Calculations on NbSe<sub>2</sub>I<sub>2</sub> (P-1, no. 2) with DFT (r2SCAN) yield a high-frequency dielectric constant of 6.81.

Calculations on Cs<sub>2</sub>NiI<sub>6</sub> (I4/mmm, no. 139) with DFT (r2SCAN) yield a high-frequency dielectric constant of 9.98.

Calculations on potassium nitrite (Imm2, no. 44) with DFT (r2SCAN) yield a high-frequency dielectric constant of 2.02, a lowest optical phonon frequency ω<sub>opt</sub>(Γ) of 94 cm^-1 and a maximum zone-center phonon frequency with LO-TO splitting of 1360 cm^-1.

Calculations on ZrNbO<sub>3</sub>(PO<sub>4</sub>) (P-3, no. 147) with DFT (r2SCAN) yield a high-frequency dielectric constant of 2.91, a lowest optical phonon frequency of 40 cm^-1, a maximum zone-center phonon frequency with LO-TO splitting of 1161 cm^-1, a refractive index for light polarised along the slowest principal axis of 1.72 and a maximum principal-axis Born charge Z* for Zr of 6.81 e.

Calculations on CaZn(SCN)<sub>4</sub> (P-1, no. 2) with DFT (r2SCAN) yield a high-frequency dielectric constant of 3.18, a lowest optical phonon frequency ω<sub>opt</sub>(Γ) of -48 cm^-1 and a maximum zone-center phonon frequency with LO-TO splitting of 2217 cm^-1.

With DFT (r2SCAN), we obtain for La3Ga5ZrO14 (P321) a high-frequency dielectric constant of 3.87, a lowest optical phonon frequency ω<sub>opt</sub>(Γ) of 29 cm^-1, a maximum zone-center phonon frequency with LO-TO splitting of 752 cm^-1 and an average frequency ω<sub>avg</sub> of the polar lattice vibrations of 38 cm^-1.

Calculations on TlPdPS<sub>4</sub> (P4<sub>2</sub>/mcm, no. 132) with DFT (r2SCAN) yield a high-frequency dielectric constant of 5.05.

With DFT (r2SCAN), we obtain for scandium vanadate (P2/c, no. 13) a high-frequency dielectric constant of 6.06.